Calculated properties

Q: What does ωB97M-V/SMD//B3LYP-D4 give for the aqueous cleavage of the Si-Si bond of SiH3-SiH3 (a cluster model of silicon) by HF2⁻ (1 further explicit water, etchant at 1 mol/L, associative path) (remark: this method missed its lab check; in ωB97M-V/SMD it lies below a neighboring minimum, so is no barrier from that side; the vibrations don't confirm a saddle; with so few waters the separated reactants lie too high, so the etchant seems too reactive)?
A: The Gibbs energy of the first transition state relative to the separated reactants (Si-F forms, 25 °C) is 60.7 kJ/mol.

Task: estimate the r2SCAN-D4/SMD//B3LYP-D4 result for Si–H bond scission by NH2O⁻(aq) in the SiGe model cluster SiH2(GeH3)–H (3 additional explicit H₂O, etchant at 1 mol L⁻¹, associative reaction path) (remark: this method missed its lab check; the vibrations don't confirm a saddle).
Answer: Gibbs energy of the first transition state relative to the separated reactants (Si-O forms, 25 °C) 30.2 kJ/mol

Q: What does LC-ωPBE-D3(BJ)/SMD//B3LYP-D4 give for Si–C bond scission in Si(OH)3-CH3, a molecular model of low-k organosilicate glass, via acidic hydrolysis with H3O⁺ in water (4 additional explicit water molecules, 1 M etchant, dissociative pathway) (remark: this method missed its lab check; a structure keeps a stray imaginary mode; probably too high, as the hydronium must stay beside the bond)?
A: The Gibbs energy of the first transition state relative to the separated reactants (Si-C breaks and H transfer, 25 °C) is 169.0 kJ/mol.

Q: What does ωB97M-V/SMD//B3LYP-D4 give for H3PO4-mediated Si–N bond hydrolysis in SiF3–NHCH3 (SiCN cluster model) in water (3 additional explicit H₂O, etchant at 1 mol L⁻¹, associative reaction path) (remark: this method missed its lab check; no saddle was found, so a constrained structure stands in for it; in ωB97M-V/SMD it lies below a neighboring minimum, so is no barrier from that side)?
A: The Gibbs energy of the first transition state relative to the separated reactants (Si-O forms, 25 °C) is 28.1 kJ/mol.

Q: What does LC-ωPBE-D3(BJ)/SMD//B3LYP-D4 give for the oxidation of the Al–P bond in the AlP cluster model Al(OH)2(H2O)-PH2 by Br2 in aqueous solution (1 M etchant, +3 explicit H2O, multi-step oxidation) (remark: this method missed its lab check; no saddle was found, so a constrained structure stands in for it; in ωB97M-V/SMD it lies below a neighboring minimum, so is no barrier from that side; includes the metal's uptake of water; the metal may hold too few waters)?
A: The Gibbs energy of the first transition state relative to the separated reactants (P-Br forms and Br-Br breaks, 25 °C) is 0.6 kJ/mol and the Gibbs energy of the second transition state relative to the separated reactants (Al-P breaks, 25 °C) is -208.7 kJ/mol.

Q: What does PBE0-D3(BJ)/SMD//B3LYP-D4 give for Si–Ge bond cleavage in SiF3-Ge(SiH3)3 (a cluster model of SiGe) by HF2⁻ in aqueous solution (3 additional explicit H₂O, etchant at 1 mol L⁻¹, associative reaction path) (remark: this method missed its lab check; the vibrations don't confirm a saddle)?
A: The Gibbs energy of the first transition state relative to the separated reactants (Si-F forms, 25 °C) is 29.9 kJ/mol.

Task: estimate the LC-ωPBE-D3(BJ)/SMD//B3LYP-D4 result for the water-phase oxidation of Si-H in the SiGe model cluster SiH2(GeH3)-H by peroxyacetic acid with HF (+3 explicit H2O, [preassociated etchant] = 1 M, stepwise oxidation) (remark: this method missed its lab check; no saddle was found, so a constrained structure stands in for it; in ωB97M-V/SMD it lies below a neighboring minimum, so is no barrier from that side).
Answer: Gibbs energy of the first transition state relative to the separated reactants (Si-O forms and H transfer, 25 °C) 103.5 kJ/mol

Task: estimate the PBE0-D3(BJ)/SMD//B3LYP-D4 result for the cleavage of the Ge–O bond by aqueous F⁻ in the Ge(OH)-OGeOH cluster model of GeO (3 additional explicit H₂O, etchant at 1 mol L⁻¹, associative reaction path) (remark: this method missed its lab check; no saddle was found, so a constrained structure stands in for it; in ωB97M-V/SMD it lies below a neighboring minimum, so is no barrier from that side).
Answer: Gibbs energy of the first transition state relative to the separated reactants (Ge-O forms, 25 °C) 21.8 kJ/mol

Q: What does ωB97M-V/SMD//B3LYP-D4 give for the aqueous oxidation of the Si-Si bond of Si(OSiH3)(SiH3)(OH)-SiH3 (a cluster model of silicon with oxygen) by peracetic acid (1 M etchant, +3 explicit H2O, multi-step oxidation) (remark: this method missed its lab check; no saddle was found, so a constrained structure stands in for it)?
A: The Gibbs energy of the first transition state relative to the separated reactants (Si-O forms, 25 °C) is 69.8 kJ/mol.

Q: What does ωB97M-V/SMD//B3LYP-D4 give for Si–Si bond rupture in aqueous medium with F⁻ as the etching species (silicon represented by the cluster Si(SiH3)F2–SiH3) (no further explicit solvent waters, etchant at 1 M, associative pathway) (remark: this method missed its lab check; no saddle was found, so a constrained structure stands in for it; with so few waters the separated reactants lie too high, so the etchant seems too reactive)?
A: The Gibbs energy of the first transition state relative to the separated reactants (Si-F forms, 25 °C) is 17.1 kJ/mol and the Gibbs energy of the second transition state relative to the separated reactants (Si-Si breaks, 25 °C) is -27.6 kJ/mol.

Task: estimate the ωB97M-V/C-PCM//B3LYP-D4 result for the aqueous cleavage of the Si-O bond of SiF3-OSi(OH)3 (a cluster model of SiO2) by H3PO4 (6 further explicit waters, etchant at 1 mol/L, associative path) (remark: this method missed its lab check; no saddle was found, so a constrained structure stands in for it).
Answer: Gibbs energy of the first transition state relative to the separated reactants (Si-O forms, 25 °C) 45.2 kJ/mol

Task: estimate the LC-ωPBE-D3(BJ)/SMD//B3LYP-D4 result for the aqueous cleavage of the Si-O bond of SiH2(GeH3)-OH (a cluster model of SiGe) by HF2⁻ (3 further explicit waters, etchant at 1 mol/L, associative path) (remark: this method missed its lab check; no saddle was found, so a constrained structure stands in for it).
Answer: Gibbs energy of the first transition state relative to the separated reactants (Si-F forms, 25 °C) 51.5 kJ/mol and Gibbs energy of the third transition state relative to the separated reactants (Si-O breaks, 25 °C) 36.0 kJ/mol